AsB3N2 [I-4m2], under an applied pressure of 2.5 GPa by HSE12s -> calculated smallest direct gap 1.951 eV